crystal  space group  case  method  lattice parameter a [Å]  unit cell dimension b [Å]  cell length c [Å]  average distance from the dopant site to its 4 nearest neighbors [Å]  change in average atomic volume [%]
ScVO4  Cmcm  Nb substituting for V, 1 in 6  HSE  5.710  8.524  6.534  1.835  1.477